With r²SCAN, we obtain for B20 RuGe a B0 of 187 GPa.

With r2SCAN+rVV10, we obtain for Cd5P2I4 [C222] a B0 of 28 GPa.

Calculations on Pb3MgSe2S2 [I4/mmm] with r²SCAN yield a B0 of 57 GPa.

Calculations on Mg3Mo5Rh4 [P4/mmm] with r²SCAN yield a B0 of 177 GPa.

With r²SCAN, we obtain for Ga6ON5 [P3m1] a B0 of 173 GPa.

With r2SCAN+rVV10, we obtain for FeSbSe [P21/c] a B0 of 123 GPa.

With r2SCAN+rVV10, we obtain for PbSn2PoTe2 [Pnma] a B0 of 25 GPa.

Calculations on Sr8Ni7H24 [Pm-3m] with r²SCAN yield a B0 of 67 GPa.

With r2SCAN+rVV10, we obtain for SbAs2Se6 [C2/c] a B0 of 29 GPa.

Calculations on Ti4Fe5Sb4 [P-43m] with r²SCAN yield a B0 of 122 GPa.

With r²SCAN, we obtain for full-Heusler Fe2TaAl [Fm-3m] a B0 of 239 GPa.

With LDA, we obtain for Hf2RhIr [Cmcm] a B0 of 215 GPa.

With r²SCAN, we obtain for Ba3Bi2O6 [I4/mmm] a B0 of 78 GPa.

With r²SCAN, we obtain for FeCoNi2 [Pmmn] a B0 of 212 GPa.

With r2SCAN+rVV10, we obtain for Na3SnBi2 [Cmcm] a B0 of 33 GPa.

With r²SCAN, we obtain for Ti2Re3Al2 [I4/mmm] a B0 of 214 GPa.